Crystal, Case, Theory, Remark, "Calculated bandgap shift upon doping, measured between the host-like band edges [eV]"
4H-SiC (P63mc) doped with 3.8×10²⁰ cm⁻³ B (0.781% of the Si sublattice), "periodic supercell, dopant charge state q = 0, h site next to 4 C, undoped r2SCAN cell parameters, site point group 3m, SOC not included", TASK on r2SCAN geometries, "the same calculation in HSE06 missed its lab check; another form is close in energy, and other methods may prefer it", -0.059
heavily molybdenum-doped SnO₂ (P42/mnm) with 3.12% tin-site substitution (8.6×10²⁰ cm⁻³), "neutral dopants in a periodic supercell, undoped r2SCAN lattice parameters, without SOC", TASK on r2SCAN geometries, the same calculation in HSE06 missed its lab check; other states lie between the host-like edges, 0.104
"Lu-substituted ZnO (P63mc, Zn-site dopant fraction 2.78%, dopant concentration 1.2×10²¹ cm⁻³)", "neutral dopants in a periodic supercell, undoped r2SCAN lattice parameters, without SOC", r2SCAN, the same calculation in HSE06 missed its lab check, 0.021
c-Ge (Fd-3m) at a substitutional Si doping level of 8.1×10²⁰ cm⁻³ (atomic fraction 1.85%), "periodically repeated neutral dopants, lattice constants fixed at the undoped r2SCAN values, no SOC, L-point conduction band edge", HSE06 on r2SCAN geometries, this method missed its lab check; the band edge that is followed isn't the host's outermost in this method, 0.016